transition-state theory on rev-vdW-DF2//r2SCAN+rVV10 run on amorphous SiO₂ with 4.1×10¹⁴ OH/cm², tricarbonyl(trimethylenemethane)ruthenium adsorbed on a full inhibitor layer of butanoic acid (bound by nPrCOOH + OH* → C4H7O2* + H2O; 3.4 per nm²), 1.45 nm² surface unit cell (remark: not checked against measurements; one patch of a glass that a learned potential made; the slab has a lower form; with estimated vibrations) finished: kB T² d ln k_des/dT for molecular desorption at 250 °C = 0.52 eV, common logarithm of k_des in s⁻¹ for the molecularly adsorbed species leaving intact at 150 °C = 11.3, common logarithm of k_des in s⁻¹ for the molecularly adsorbed species leaving intact at 250 °C = 12.5